Calculated properties

## free-standing (100) slab of cubic (Fm-3m) ZrO2 with 6 cation layers, with 2 H2O taken up on each face per 26 Å² cell
r2SCAN+rVV10 results
remark: not checked against measurements
energy of the crystal that it was cut from relative to the bulk monoclinic (P21/c) phase: 138.1 meV per cation

## bare siloxane-terminated α-quartz SiO2(0001), reaction ZrCp(NMe2)3 → Zr(C5H5)(NMe2)2* + NMe2* (dissociative adsorption), 1.44 nm² cell
HSE06-D3(BJ)//r2SCAN+rVV10 results
remark: r2SCAN+rVV10 missed its lab check on barriers; another bond may react more easily; may be largely strain; the saddle may be that of another motion
reverse barrier (from an intermediate): 0.05 eV

## atomic F on the Cu(100) surface, the most weakly bound atom of an adsorbed layer of 5.1 F atoms/nm² (3 per cell), with the others left on the surface, most stable site
rev-vdW-DF2 results
vibrational frequency of F in the fixed host (lowest of three modes): 59 cm⁻¹
vibrational frequency of F in the fixed host (middle of three modes): 257 cm⁻¹
vibrational frequency of F in the fixed host (highest of three modes): 357 cm⁻¹

## gas-phase proton-transfer reaction PtCl2(CO)2 + HBr → PtBrCl(CO)2 + HCl
r2SCAN-D4//ωB97X-D3(BJ) results
remark: the same calculation in ωB97M-V missed its lab check on activation energies
activation enthalpy at 298 K (from separated reactants, singlet path): 39.0 kJ/mol

## a-Y2O3, reaction Y-O + NH3 → Y-NH2 + H-O of one molecule with one Y-O bond, at one 2.19 Å bond picked for a low transition state, with the attacked Y bonded to 6 O, and the leaving O to 3 Y at angles of 113° and 124° to the bond
r2SCAN on r2SCAN+rVV10 geometries results
remark: barely checked against measurements; a learned potential made the glass; other bonds change too; probably about 0.2 eV too low, to judge by coupled cluster on molecules; the search is unsure in glasses with a metal; the attacked bond doesn't fully break
activation barrier (from the molecule's lowest state beside the bond): 0.25 eV

## gas-phase abstraction Rh(EtCp)(CO)2 + F → Rh(cyclo[C(CH2CH2)CHCHCHCH])(CO)2 + HF
collision theory for hard spheres 5 Å across results
remark: not checked against measurements; no saddle was found, and the real rate may be far lower
log10 of an upper bound on the rate constant in cm³ molecule⁻¹ s⁻¹ (100 °C, high-pressure limit): -9.3
log10 of an upper bound on the rate constant in cm³ molecule⁻¹ s⁻¹ (200 °C, high-pressure limit): -9.2
log10 of an upper bound on the rate constant in cm³ molecule⁻¹ s⁻¹ (300 °C, high-pressure limit): -9.2
log10 of an upper bound on the rate constant in cm³ molecule⁻¹ s⁻¹ (400 °C, high-pressure limit): -9.2

## amorphous ternary oxide containing indium and gallium in a mole ratio of 2 to 1, In atom (bonded to 6 O; to 5 O without the defect; 2.76 Å from the defect) at interstitial H (charge -1; as a hydroxyl; nearest metals In at 2.6 Å, In at 2.8 Å, In at 2.8 Å, In at 2.8 Å and Ga at 2.8 Å)
HSE06 on r2SCAN geometries results
remark: such values missed their lab check, which had only other elements; a learned potential made the glass; metals trap two of the electrons, and in HSE06 such forms are almost never as stable as charge +1; includes a lasting rearrangement of the glass
quadrupole coupling C_Q of ¹¹⁵In: 124 MHz

## single tungsten adatom on Ta(110) whose surface layer is a quarter Au
transition-state theory on PBEsol with r2SCAN+rVV10's prefactor results
remark: not checked against measurements; the added element's arrangement is assumed; the prefactor is assumed, and may be tenfold off
rate per path of exchange with a surface atom (25 °C): 5.8e-06 s⁻¹
rate per path of exchange with a surface atom (100 °C): 0.021 s⁻¹
rate per path of exchange with a surface atom (250 °C): 230 s⁻¹
rate per path of exchange with a surface atom (400 °C): 41000 s⁻¹